{"compound": "SnSTe", "system": "sheet, two layers, parallel, Te over S", "method": "rev-vdW-DF2", "electronic DOS in a window of about ±0.2 eV centered on the Fermi energy [states/eV per atom]": 0.451, "interlayer binding energy of the bilayer [J/m2]": 0.203}
{"compound": "PtPdSr", "space_group": "Imma", "system": "(1+1) SL", "method": "PET-OMat-S (machine-learned potential)", "ΔEf [eV per atom]": -0.76}
{"compound": "PbGeSn2S2Se2", "space_group": "P4/mmm", "system": "(1+1) SL", "method": "GGA-PBE", "ΔEf [eV per atom]": -0.36}
{"compound": "rutile vanadium dioxide", "method": "r²SCAN", "electronic DOS in a window of about ±0.4 eV centered on the Fermi energy [states/eV per atom]": 0.454, "spin polarization near EF [%]": 99.30, "max. atomic spin moment ms [Bohr magnetons]": 1.115}
{"compound": "SnPdCuAg", "space_group": "Pm", "method": "PET-OMat-S (machine-learned potential)", "V/N [Å³ per atom]": 16.7}
{"compound": "MoSTe", "system": "sheet, two layers, parallel, S over a hollow", "method": "PET-OMAD-S+D3(BJ) (machine-learned potential)", "interlayer binding energy of the bilayer [J/m2]": 1.050}
{"compound": "MgVAs2", "space_group": "P63/mmc", "method": "GGA-PBEsol", "electronic DOS in a window of about ±0.4 eV centered on the Fermi energy [states/eV per atom]": 0.439, "spin polarization near EF [%]": -15.53, "max. atomic spin moment ms [Bohr magnetons]": 0.739}
{"compound": "BiLiCs2", "space_group": "Cmcm", "method": "GGA-PBE", "volumetric mass density [g cm⁻³]": 4.249, "mean nearest-neighbor separation [Å]": 3.394, "unit cell dimension a [Å]": 11.96, "lattice constant b [Å]": 9.059, "unit-cell parameter c [Å]": 6.950, "avg. distance from Li to its 2 NNs [Å]": 2.778}
{"compound": "Cd3ZnTeSSe2", "space_group": "Pm", "system": "1 + 1 superlattice", "method": "HSE06@PBE", "remark": "doubtful: the cells may differ in a second way, such as a distortion that only some of them made, so their differences needn't come from the stated change", "calculated band gap [eV]": 1.60}
{"compound": "SnPtSSeTe2", "space_group": "P3m1", "system": "1 + 1 superlattice", "method": "DFT-LDA", "electronic DOS in a window of about ±0.4 eV centered on the Fermi energy [states/eV per atom]": 0.416}
{"compound": "fcc copper", "method": "GGA-PBE", "electronic DOS in a window of about ±0.4 eV centered on the Fermi energy [states/eV per atom]": 0.304, "direction-averaged Drude plasma frequency [eV]": 8.919, "(ρλ)_avg over directions [10⁻¹⁶ Ω m²]": 6.774, "experimental value": "plasma energy = 8.76 eV (Drude fit to optical data)"}
{"compound": "molybdenum ditelluride", "system": "free-standing 2D crystal, two monolayers in the same orientation, tellurium above tellurium", "method": "HSE06@PBE", "remark": "doubtful: the step to a band edge, which was taken from another method's bands, may not hold here", "calculated lowest direct bandgap [eV]": 1.705}
{"compound": "BiNaTe2", "space_group": "P3m1", "method": "r²SCAN", "ΔEf [eV per atom]": -0.49}
{"compound": "ordered MnAs0.5P0.5", "space_group": "Pmc21", "system": "(1+1) SL", "method": "DFT-LDA", "magnetic moment [μ_B/atom]": 0.72}
{"compound": "Nb2TaHfC4", "space_group": "P-6m2", "system": "(1+1) SL", "method": "r²SCAN", "electronic DOS in a window of about ±0.4 eV centered on the Fermi energy [states/eV per atom]": 0.299}
{"compound": "WSeTe", "system": "sheet", "method": "LAK", "remark": "doubtful", "conduction band minimum below the vacuum level [eV]": 2.92}